Q: What does HSE06 on r²SCAN geometries give for an In atom (bonded to 5 O; to 6 O without the defect; 2.50 Å from the defect) at an O vacancy holding two H (charge +2; as one H on metal and a hydroxyl; the missing O was bonded to 1 In, 1 Ga and 1 Zn; nearest metals Zn at 1.9 Å, Ga at 2.0 Å, In at 2.5 Å, Ga at 2.7 Å and Ga at 3.1 Å) in amorphous InGaZnO4 (remark: such values missed their lab check, which had only other elements; a learned potential made the glass)?
A: The quadrupole coupling C_Q of ¹¹⁵In is 261 MHz.

Task: estimate the B3LYP-D4/C-PCM result for the first intermediate in the aqueous oxidation of the Ge-Si bond of Ge(SiH3)(OH)2-SiH3 (a cluster model of SiGe) by H2O2 with H3O⁺ (3 further explicit waters, etchant at 1 mol/L, its parts already together, multistep oxidation; at this point: with the bond whole).
Answer: Ge-Si distance (bond to the leaving group) 2.449 Å

Task: estimate the DFT-HSE06 result for Nb3Se4 (P63/m) (r2SCAN structure).
Answer: ballistic conductance per area (across the (0001) plane) 0.270 ×10¹⁵ S/m², ballistic conductance per area (across the (10-10) plane) 0.0390 ×10¹⁵ S/m², ballistic conductance per area (across the (11-20) plane) 0.0390 ×10¹⁵ S/m² and ballistic conductance per area (across the (10-11) plane) 0.252 ×10¹⁵ S/m²

Q: What does rev-vdW-DF2 give for the reaction CpH* → (Cp)* + H* on Si-terminated NbSi2(10-12) (remark: this method missed its lab check; the surface itself rearranges)?
A: The activation barrier from the adsorbed reactant is 1.00 eV and the energy of the transition state relative to the gas-phase reactant is -0.39 eV.

Task: estimate the DFT-r2SCAN result for an O vacancy (charge +1; the missing O was bonded to 3 Ga; nearest metals Ga at 1.8 Å, Ga at 2.1 Å, Ga at 3.0 Å, Ga at 3.2 Å and Ga at 3.3 Å) in amorphous Ga2O3 (remark: not checked against measurements; a learned potential made the glass; this form is never the stable one in HSE06).
Answer: standard deviation of the whole ESR pattern from In, Ga and H hyperfine splittings 135.3 mT, standard deviation of the whole ESR pattern from In, Ga and H hyperfine splittings (without the nucleus that adds most) 2.6 mT and participation ratio of the spin (as a share of a cell of about 180 atoms) 0.020

Task: estimate the RPBE on r²SCAN+rVV10 geometries result for one potassium atom on free-standing monolayer 1H-MoS₂ with a vacancy of one molybdenum and three of its sulfur neighbours (cut from the upper face) (remark: not checked against measurements).
Answer: barrier to pass through the sheet from where it lands (from above) 3.57 eV and barrier to pass through the sheet from where it lands (from below) 3.56 eV

Q: What does DFT-r2SCAN give for 3C-SiC:P (F-43m, 0.926% of C sites, [P] = 4.5×10²⁰ cm⁻³) (periodic array of neutral dopants, at the undoped r2SCAN lattice, no spin-orbit coupling) (remark: not checked against measurements)?
A: The shift on doping of the lowest level into which the conduction band edge splits is -0.103 eV, the spectral weight of the lowest level into which the conduction band edge splits is 33 %, the shift on doping of the second-lowest level into which the conduction band edge splits is -0.010 eV and the spectral weight of the second-lowest level into which the conduction band edge splits is 67 %.

Task: estimate the DFT-HSE06 result for Fᵢ in ferroelectric orthorhombic ZrO₂ (with the pure elements as reservoirs) (remark: a lower state may be missing; the guest may have taken a host atom's site; not checked against measurements).
Answer: formation energy with Fermi level at valence band top (charge +1) -2.38 eV

Q: What does r²SCAN+rVV10 give for SiCl4 adsorbed on zinc-blende ZnS(110), with one H2S for each top Zn, a third of them split into SH and H (coverage 0.82 per nm², intact)?
A: The deformation energy of the surface is 0.01 eV, the deformation energy of the adsorbate is 0.01 eV, the interaction energy of the deformed adsorbate and surface is -0.41 eV, the nonlocal dispersion term of the adsorption energy is -0.29 eV, the zero-point energy change on adsorption is 0.01 eV and the highest harmonic wavenumber of the adsorbate is 612 cm-1.

Q: What does optB88-vdW//r²SCAN+rVV10 give for the reaction [C4H9S]* + MoO2Cl2 → Cl* + [C4H9S]MoO2Cl at a full inhibitor layer of butanethiol (bound by BuSH + OH* → C4H9S* + H2O; 4.1 per nm²), less one molecule per cell, on amorphous MoO₃ surface bearing 4.1 OH groups per square nanometer, a model of the native oxide on Mo metal (1.46 nm² cell) (remark: not checked against measurements; in the adsorbed product the ligand only bridges to the surface; one patch of a glass that a learned potential made)?
A: The reaction energy (from the separated reactants to the adsorbed products) is -0.05 eV.

Task: estimate the PBEsol on HSE06 geometries result for the V(Mg)-V(O) associate in rock-salt MgO (charge -1, spin 1/2, about C4v symmetry, nucleus: O with 6 Mg at 2.09 to 2.12 Å, 3.59 Å from the atom with the most spin, mean of 4 alike).
Answer: isotropic ¹⁷O hyperfine coupling a -1.97 MHz, axial ¹⁷O hyperfine coupling b (A∥ = a + 2b) -0.12 MHz, quadrupole coupling eQVzz/h of ¹⁷O 0.03 MHz and net spin on the atom (in its Voronoi cell) 0.001 electrons

Q: What does transition-state theory on optB88-vdW//r²SCAN+rVV10 give for the reaction C3H9Si* + H2 → C3H10Si + H* at a full inhibitor layer of hexamethyldisilazane (bound by SiMe3(NHSiMe3) + H* → SiC3H9* + SiC3H11N; 2.8 per nm²) on amorphous SiO2 with 4.1 OH per nm² (1.45 nm² cell, gas at 10 Pa) (remark: r2SCAN+rVV10 missed its lab check on layers' densities and losses; one patch of a glass that a learned potential made; the loss may only thin the layer; the slab has a lower form)?
A: The log10 of the net rate per site in s⁻¹, ignoring competing reactions (150 °C) is -26.6, the log10 of the net rate per site in s⁻¹, ignoring competing reactions (250 °C) is -20.9, the log10 of the net rate per site in s⁻¹, ignoring competing reactions (350 °C) is -17.1 and the log10 of the net rate per site in s⁻¹, ignoring competing reactions (450 °C) is -14.3.

Task: estimate the DFT-r2SCAN result for a free-standing 0.82 nm diameter [110] nanowire of WSi2 (I4/mmm) (18 atoms per repeat, as W6Si12, 300 K, current along the wire) (remark: not checked against measurements; partly reconstructed from the ideal cut).
Answer: ballistic conductance (Fermi level shifted by -0.2 eV) 4.00 G₀, ballistic conductance (Fermi level shifted by -0.1 eV) 4.03 G₀, ballistic conductance (Fermi level shifted by +0.1 eV) 4.17 G₀ and ballistic conductance (Fermi level shifted by +0.2 eV) 4.87 G₀

Q: What does r²SCAN + transition-state theory with r²SCAN vibrations give for the Al vacancy on Al-terminated θ-CuAl2(110) (top atoms shifted to the lowest form found in the cut's own cell) (remark: this method missed its lab check on pure metals' adatoms; the path runs obliquely to this direction)?
A: The log10 of the defect's own diffusion coefficient in cm²/s at 300 °C (along [1-11]) is -8.7, the log10 of the surface mass-transport diffusivity δD in cm³/s at 100 °C (along [1-11], stoichiometric crystal) is -26.7, the log10 of the surface mass-transport diffusivity δD in cm³/s at 300 °C (along [1-11], stoichiometric crystal) is -21.1 and the log10 of the surface mass-transport diffusivity δD in cm³/s at 400 °C (along [1-11], stoichiometric crystal) is -19.5.

Q: What does DFT-HSE06 give for B3 AlSb?
A: The on-site force constant of Sb (in any direction) is 9.5 eV/Å².

Task: estimate the r²SCAN+rVV10 result for P21/c monoclinic Hf₀.₅Zr₀.₅O₂ with 6.25% La and 3.12% Ti cation-site substitution and 1.56% compensating O-site vacancies (stress-free, one quasi-random Zr15Hf14La2TiO63 cell) (remark: not checked against measurements).
Answer: energy relative to the polar Pca21 phase -15.7 meV per formula unit